At the DFT-r2SCAN level, Ti5AlSn2 (space group I4/mcm) (remark: the magnetic order is undecided) shows a net magnetic moment μ of 0.0 μB/atom.

According to r2SCAN+rVV10, CrNbO4 (space group I41md) has a net magnetic moment μ of 0.0 μB/atom.

At the DFT-r2SCAN level, PdBrCl (space group P-1) shows a net magnetic moment μ of 0.0 μB/atom.

At the r2SCAN+rVV10 level, CsTcCl5 (space group Pmmn) shows a net magnetic moment μ of 0.0 μB/atom.

At the r2SCAN+D4 level, LuO(OH) (space group Pmn21) shows a net magnetic moment μ of 0.0 μB/atom.

According to DFT-PBE, TiO2 (space group Pmmn) has a net magnetic moment μ of 0.0 μB/atom.

According to DFT-r2SCAN, NaC4N3 (space group P-1) has a net magnetic moment μ of 0.0 μB/atom.

At the DFT-r2SCAN level, La2Cu9Cd8 (space group R-3m) shows a net magnetic moment μ of 0.0 μB/atom.

According to DFT-r2SCAN, Ni2SnP (space group Pnma) has a net magnetic moment μ of 0.0 μB/atom.

According to r2SCAN+U, NbV3O6 (space group P21) has a net magnetic moment μ of 0.0 μB/atom.

At the DFT-r2SCAN level, CsKNaAs (space group F-43m) shows a net magnetic moment μ of 0.0 μB/atom.

At the r2SCAN+rVV10 level, Pb3Rh2Te3 (space group R-3) shows a net magnetic moment μ of 0.0 μB/atom.

At the DFT-r2SCAN level, Ti8Ni9Si2 (space group P-6m2) shows a net magnetic moment μ of 0.0 μB/atom.

At the DFT-PBE level, CaGdAlO4 (space group C2/m) shows a net magnetic moment μ of 0.0 μB/atom.

At the DFT-r2SCAN level, LuIrSn (space group F-43m) shows a net magnetic moment μ of 0.0 μB/atom.

At the DFT-r2SCAN level, LaPdZn4Si2 (space group P4/mmm) shows a net magnetic moment μ of 0.0 μB/atom.